SnInCsCl6 (P21/c) by HSEsol => net magnetic moment 0.00 μB per atom
Sr2Mn2BiAs3 (Imm2) by r2SCAN+rVV10 => net magnetic moment 0.00 μB per atom
Ta2BaNaO6 (Fm-3m) by r2SCAN => net magnetic moment 0.00 μB per atom
CuAgS4 (P21/c) by PBE => net magnetic moment 0.00 μB per atom
Mn(HCO2)2 (P21/c) by r2SCAN+U+rVV10 => net magnetic moment 0.00 μB per atom
NiCr4B4H (Imm2) by r2SCAN => net magnetic moment 0.00 μB per atom
Al10Ho3 (Immm) by PBE (remark: 4f moments left out) => net magnetic moment 0.00 μB per atom
OsTe2 (Pa-3) by PBE => net magnetic moment 0.00 μB per atom
gallium triiodide (P21/c) by r2SCAN+D4 => net magnetic moment 0.00 μB per atom
VRbBr3 (P63/mmc) by PBE => net magnetic moment 0.00 μB per atom
Ni3In2 (Pnma) by r2SCAN => net magnetic moment 0.00 μB per atom
RbGd2F7 (P-421m) by PBE => net magnetic moment 0.00 μB per atom